Simulation summary

## B2 AlRu (space group Pm3̄m), neutral vacancy on the Ru sublattice, 32-atom cell, Al-rich
PBE results
formation energy: 0.3 eV